Simulation summary

Ca3Se4Sn (Pm-3m) / DFT-r2SCAN (remark: doubtful) / SnSe–CaSe mixing energy (Fm-3m endmembers as reference) -2.964 meV atom⁻¹
CaSe2Sn (P4/mmm) / MS2 (remark: doubtful) / SnSe–CaSe mixing energy (Fm-3m endmembers as reference) -11.41 meV atom⁻¹